1. HfZr3O8 [I-42m], under an applied pressure of 12 GPa: DFT (PBEsol) a-axis lattice constant 4.989 Å, lattice constant c 10.09 Å, calculated density 7.673 g/cm³, average nearest-neighbor distance ⟨dNN⟩ 2.067 Å, smallest first-neighbour distance of hafnium 2.063 Å, distance from hafnium to the furthest atom in its first coordination sphere 2.063 Å